Calculated properties

Within PBE, the tungsten molybdenum oxide WMoO6 (P2_1/m) is found to have a ΔHf of -2.1 eV/atom.